1. N-decorated O vacancy near the interface of amorphous SiO2 on amorphous InGaZnO4, 6.3 Å into the a-InGaZnO4 from interface 2: DFT-r2SCAN (remark: one site in one model; the glass itself may hold the carrier; includes a wider rearrangement of the stack; the same calculation in HSE06 missed its lab check) (+2/-1) charge transition level above the a-InGaZnO4 VBM 1.34 eV
2. an O vacancy with added H and F near the interface of amorphous Al2O3 on amorphous InGaZnO4, 5.1 Å into the amorphous Al2O3 from interface 1: DFT-r2SCAN (remark: one site in one model; a metastable level in HSE06; the same calculation in HSE06 missed its lab check) (+1/0) charge transition level above the a-InGaZnO4 VBM 0.64 eV
3. substitutional W on an Ga site with added H near the amorphous HfO2/amorphous InGaZnO4 interface, 1.4 Å into the a-InGaZnO4 from interface 1: TASK (remark: one site in one model; one charge is only metastable; the glass itself may hold the carrier; includes a wider rearrangement of the stack; an unsure charge correction; not checked against measurements) (+4/+3) charge transition level above the a-InGaZnO4 VBM 2.96 eV